Simulation summary

formula & system & method & remark & binding energy offset of the ruthenium 3d5/2 photoemission peak from the substrate's own peak [eV] \\
\hline
clean RuAl(110) surface & surface Ru atom (bonded to 6 Al and 4 Ru, and to Ti of the adsorbate; level with the adsorbate-free surface's top heavy atom) beside reacted TiBr4 (split into Br3Ti (on Al and Ru) and Br (on Ru)), adsorbate coverage of 1.00 per nm² & RPBE ΔSCF on r2SCAN+rVV10 geometries & its lab check passed, but had no case like this; other products may be lower & 0.48 \\